Simulation summary

Within PBEsol, intermetallic AgAuIn4 (space group Amm2, orthorhombic) (remark: doubtful: the cells may differ in a second way, such as a distortion that only some of them made, so their differences needn't come from the stated change) is found to have a relative energy vs. P-6m2 ordering of -7.382 meV/atom.